DFT results

formula  functional  remark  interlayer distance at the interface [angstrom]
Cu(001)/rock salt-type MgO(110) stack  r2SCAN+rVV10  -  2.16
Pt(111)/lithium niobate-type LiTaO3(11−20) stack  r2SCAN+rVV10  -  1.96
Pb(001)/X2 oxyorthosilicate-type Y2SiO5(001) stack  r2SCAN+rVV10  -  2.55
Ag(001)/fluorite-type CaF2(111) stack  r2SCAN+rVV10  -  2.65
Ag(001) on Al2O3(100) (β-gallia structure)  r2SCAN+rVV10  -  2.73
Au(001)/X1 oxyorthosilicate-type La2SiO5(100) stack  r2SCAN+rVV10  -  2.46
Ca(111)/SiC(11−20) (4H type) stack  r2SCAN+rVV10  -  1.90
Ni(111) on Sc2Si2O7(110) (thortveitite structure)  r2SCAN+rVV10  -  2.03
Pt3Sn(111)/tugarinovite-type WO2(100) stack  r2SCAN+rVV10  -  2.05
Ag(001)/GeO2(110) (rutile type) stack  r2SCAN+rVV10  -  2.01
Nb(110)/Mg-terminated cubic perovskite-type KMgF3(001) stack  r2SCAN+rVV10  -  2.47
CuPd(110)/Ti-terminated tetragonal perovskite-type PbTiO3(100) stack  r2SCAN+rVV10  -  2.19
Ti(0001)/TiSi2(001) (C49 type) stack  r2SCAN+rVV10  -  1.90
Ir(001)/BaO-terminated cubic perovskite-type BaSnO3(001) stack  r2SCAN+rVV10  the interface didn't stay intact  2.03
W(110)/β-YF3-type YF3(001) stack  r2SCAN+rVV10  -  2.07
In(101) on GaN(11−20) (wurtzite structure)  r2SCAN+rVV10  -  2.26